Simulation summary

r2SCAN+U+rVV10 gives a (110) slab of copper scandium oxide Cu2Sc2O5 (Pna21) an IP of 5.0 eV. r2SCAN+rVV10 predicts that Ac2 O2 Te1(103) (I4/mmm) has an IP of 3.6 eV. DFT (r2SCAN) predicts that Ge2 O6 Ti1(110) (C2/c) has an IP of 7.9 eV. r2SCAN+U+rVV10 predicts that As1 Cs1 Ni2 O7 Si1(0001) (R-3) has an IP of 4.2 eV. DFT (r2SCAN) gives the (010) surface of TiSi39C40 (Cm) an IP of 5.7 eV. r2SCAN+rVV10 gives a (001) slab of palladium sulfide Pd2S3 (Pmmn) an IP of 5.1 eV. DFT (r2SCAN) gives Al8 Cs1 La1 Mg8 N16 Sr2(310) (I4/m) an IP of 2.4 eV. DFT (r2SCAN) predicts that a (0001) slab of scandium indium selenide ScInSe2 (P63/mmc) has an IP of 4.5 eV. DFT (r2SCAN) gives Ruddlesden-Popper Ba2PbO4(001) an IP of 4.1 eV. r2SCAN+rVV10 predicts that Ge3 Se1 Te2(10-12) (P-3m1) has an IP of 4.4 eV. r2SCAN+rVV10 gives the (100) surface of RhGeTe (P21/c) an IP of 5.2 eV. DFT (r2SCAN) predicts that ilmenite-type LiNbO3(0001) (R-3) has an IP of 7.0 eV.